Simulation summary

amorphous In-Zn oxide (In:Zn = 5:1), In atom (bonded to 5 O; 2.68 Å from the defect) at interstitial H (charge -1; as H on metal; nearest metals In at 1.8 Å, In at 2.6 Å, In at 2.7 Å, In at 3.0 Å and In at 3.1 Å) by HSE06 on r2SCAN geometries (remark: such values missed their lab check, which had only other elements; a learned potential made the glass; usually not the lowest form at this charge) → quadrupole coupling C_Q of ¹¹⁵In 323 MHz
reaction Ta(N(CH3)2)5(g) + 3 Al(CH3CH(CH2)CH3)3(g) → Al3Ta(s) + 9/2 CH3CH(CH3)CH3(g) + 9/2 CH3C(CH2)CH3(g) + 5 CH3NCH2(g) + 5/2 H2(g) by rev-vdW-DF2 (remark: this method missed its lab check, putting depositions too far uphill) → electronic reaction energy 5.69 eV, reaction free energy with each gas at 1 bar (200 °C) -4.40 eV, reaction free energy with each gas at 1 bar (300 °C) -6.27 eV, reaction free energy with each gas at 1 bar (400 °C) -8.13 eV